DFT results

| Crystal | Space group | Functional | Remark | ω_max(Γ) [1/cm] |
|---|---|---|---|---|
| AlBr2I | Cmcm | DFT-PBEsol | without LO-TO splitting | 320 |
| In3 Ta5 | Cmmm, #65 | DFT (r2SCAN) | without LO-TO splitting | 197 |